## Y2MgInN (P4/mmm)
r²SCAN results
nearest-neighbour bond length d(Mg–N): 2.20 Å
nearest-neighbour bond length d(Y–N): 2.41 Å
nearest-neighbour bond length d(Y–In): 3.26 Å

## La2Ga2IBr (P3m1)
r2SCAN+rVV10 results
electronic density of states N(E_F) with SO coupling: 0.13 per eV per atom